DFT results

hydroxylated monoclinic ZrO2(-111), with 4.5 bridging OH per nm², N atom (bonded to H and 2 C; donating an H bond to O) of intact adsorbed pyrrole, coverage 0.75 per nm²; r²SCAN ΔSCF on r²SCAN+rVV10 geometries (remark: its lab check passed, but had no case like this); E<sub>B</sub>(N 1s) (adsorbate-free surface E<sub>vac</sub> = 0, calibrated to one experimental line) 404.79 eV
a-Al<sub>2</sub>O<sub>3</sub> (7.2 F/nm²), N atom (bonded to 2 C and Si, and to Al of the surface; N-C 1.49 Å, N-Si 1.79 Å, N-surface Al 2.22 Å) of intact adsorbed SiMe2(NMe2)2, coverage 0.90 × 10¹⁴ cm⁻²; HSE06 ΔSCF on r²SCAN+rVV10 geometries (remark: its lab check passed, but had no case like this; one small patch, and a learned potential made the glass; the surface is metastable, as it has a lower form); E<sub>B</sub>(N 1s) (adsorbate-free surface E<sub>vac</sub> = 0, calibrated to one experimental line) 406.36 eV
clean Cu(111), N atom (in a molecule with no bond to the surface; bonded to 3 C) of intact adsorbed NEt3, coverage 1.14 × 10¹⁴ cm⁻²; r²SCAN ΔSCF on r²SCAN+rVV10 geometries (remark: its lab check passed, but had no case like this; a charge-transfer final state, so the main line may lie higher); N 1s BE (vs. E<sub>F</sub>, one-point calibration to experiment) 398.91 eV
β-Si3N4(0001) with 6.0 NH2 and 6.0 NH per nm², N atom (in a molecule with no bond to the surface; bonded to 2 C and Si; accepting an H bond from N; one of 3 alike) of intact adsorbed SiH(NMe2)3, coverage 0.67 per nm²; HSE06 ΔSCF on r²SCAN+rVV10 geometries (remark: its lab check passed, but had no case like this); E<sub>B</sub>(N 1s) (adsorbate-free surface E<sub>vac</sub> = 0, calibrated to one experimental line) 403.21 eV; E<sub>B</sub>(N 1s) − E<sub>B</sub>(substrate N 1s) 2.78 eV